Simulation summary

compound; space group; system; method; remark; theoretical band gap E_g [eV]; measured
hexagonal magnesium sulfide; No. 194; with the lattice vectors of MgSe; r2SCAN meta-GGA; -; 3.31; -
tetragonal lead dioxide; No. 87; -4.5% [110] uniaxial strain, lateral dimensions fixed; DSH+SOC; -; 2.46; unstrained PbO2 (β, P42/mnm): optical gap 1.7 eV
orthorhombic CoPt3O6; No. 65; under 8 GPa pressure; DFT (PBEsol); not the ground state; 0.00; -
BaSrPdPtH8; Cm; -; r2SCAN meta-GGA; -; 2.26; -
tetragonal B2PAs; No. 115; under 16 GPa pressure; HSE06 hybrid DFT; -; 1.70; -
tetragonal MgSc2Pd3; No. 123; -; HISS; doubtful: it relaxed to a cell whose proportions differ from the given one's by over 8%; 0.00; -
orthorhombic Ca2AlNO2; No. 36; -; r2SCAN meta-GGA; -; 2.83; -
monoclinic Rb2Zn2OS2; No. 12; -; r2SCAN meta-GGA; -; 2.89; -
tetragonal SnCd4Se5; No. 82; +1% isotropic strain within the (001) plane; SG4; -; 1.28; -
hexagonal Sc2SeTe; No. 194; -; HSE06 hybrid DFT; -; 0.00; -
CdI2-type hafnium disulfide; -; -; GW (G0W0@r²SCAN); -; 2.05; band gap 1.96 eV (indirect)
tetragonal VRu2Zn; No. 123; under 4 GPa pressure; HSE06 hybrid DFT; -; 0.00; -
rhombohedral KRb2YI6; No. 148; -; TPSSh; -; 4.43; -
LaOH; R-3m; -; HSE06 hybrid DFT; -; 4.14; -
In2B2N3As; Pmm2; -; HSE06 hybrid DFT; -; 0.00; -
YSi2; C2/m; -; r2SCAN meta-GGA; -; 0.00; YSi2 (phase not stated): band gap 0 eV (metallic, no gap)